Computed values

| Crystal | Symmetry | System | Functional | Remark | Migration barrier Em for 3D percolation [eV] |
|---|---|---|---|---|---|
| weberite-type Gd₃NbO₇ | C222₁, orthorhombic | vacancy-mediated Gd self-diffusion, ion charge: 3, path: the easiest that leads in all three directions | r2SCAN on a learned potential's paths | - | 2.42 |
| calcium scandium oxide (CaSc₂O₄) | Pnma, orthorhombic | vacancy-mediated O self-diffusion, ion charge: -2, path: the easiest that leads in all three directions | r2SCAN on a learned potential's paths | - | 1.45 |
| wurtz-stannite AgCd₂GaS₄ | - | vacancy-mediated Ag self-diffusion, ion charge: 1, path: the easiest that leads in all three directions | r2SCAN on a learned potential's paths | - | 1.80 |
| RuAl₂ | Fddd, orthorhombic | Alᵢ migration, path: the easiest that leads in all three directions | r2SCAN on a learned potential's paths | The barrier in all three directions came out 0.06 eV below that of the easiest path, which can't be so. The two calculations differ in their size corrections or in the hops that they took to DFT, and both are that unsure | 0.42 |
| karrooite (magnesium dititanate) | Cmcm, orthorhombic | vacancy-mediated Mg self-diffusion, ion charge: 2, path: the easiest that leads in all three directions | r2SCAN on a learned potential's paths | - | 3.94 |
| titanium(II) selenide (TiSe) | Pnma, orthorhombic | vacancy-mediated Se self-diffusion, path: the easiest that leads in all three directions | r2SCAN on a learned potential's paths | - | 3.02 |
| ZrNiAl-type LaPtSn | - | vacancy-mediated La self-diffusion, path: the easiest that leads in all three directions | r2SCAN on a learned potential's paths | - | 3.01 |
| Ba3V2O7 | I4/mmm | Ba migration by the vacancy mechanism, charge: 2, path: the easiest that leads in all three directions | r2SCAN+U on a learned potential's paths | - | 4.15 |
| SrP₃ | C2/m, monoclinic | vacancy-mediated Sr self-diffusion, path: the easiest that leads in all three directions | r2SCAN on a learned potential's paths | - | 1.38 |
| weberite-type La₃TaO₇ | - | vacancy-mediated La self-diffusion, ion charge: 3, path: the easiest that leads in all three directions | r2SCAN on a learned potential's paths | - | 2.40 |
| beryllium diphosphide (BeP₂) | C2/c, monoclinic | Beᵢ migration, ion charge: 2, path: the easiest that leads in all three directions | r2SCAN on a learned potential's paths | - | 0.59 |
| Sc₂SbS | Pnma, orthorhombic | Sᵢ migration, path: the easiest that leads in all three directions | r2SCAN on a learned potential's paths | - | 1.10 |
| wolframite-type gallium orthotantalate | P2/c, monoclinic | vacancy-mediated Ga self-diffusion, ion charge: 3, path: the easiest that leads in all three directions | r2SCAN on a learned potential's paths | - | 3.25 |
| AgMg2AlS4 | I-42m | Ag migration by the interstitial mechanism, charge: 1, path: the easiest that leads in all three directions | r2SCAN on a learned potential's paths | - | 0.78 |
| lanthanum vanadium trioxide (LaVO₃) | P2₁/c, monoclinic | vacancy-mediated La self-diffusion, ion charge: 3, path: the easiest that leads in all three directions | r2SCAN+U on a learned potential's paths | - | 3.23 |
| ε1-Cu3Ge | Pmmn | Cu migration by the interstitial mechanism, path: the easiest that leads in all three directions | r2SCAN on a learned potential's paths | - | 0.21 |